First-principles data

We ran RPBE ΔSCF on r2SCAN+rVV10 geometries on a surface Ti atom (bonded to 5 N, and to N of the adsorbate; 0.1 Å below the adsorbate-free surface's top heavy atom) beside intact adsorbed Hf(NMe2)4 on bare TiN(100) surface (adsorption density 0.86 nm⁻²) (remark: its lab check passed, but had no case like this; its calibration, in a metal, may not carry over) and found that its core-level Ti 2p3/2 binding energy (from the Fermi level, calibrated to one measured line) is 454.64 eV.
When a surface Ti atom (bonded to 7 Si, and to C of the adsorbate; level with the adsorbate-free surface's top heavy atom) beside intact adsorbed SiMe3(NHSiMe3) on clean (001)-oriented C54 TiSi2 surface (adsorption density 0.64 nm⁻²) is calculated with RPBE ΔSCF on r2SCAN+rVV10 geometries (remark: its lab check passed, but had no case like this; the thin slab distorts; the surface is metastable, as it has a lower form; its calibration, in a metal, may not carry over; a bond of the surface opens), the core-level Ti 2p3/2 binding energy (from the Fermi level, calibrated to one measured line) is 453.91 eV.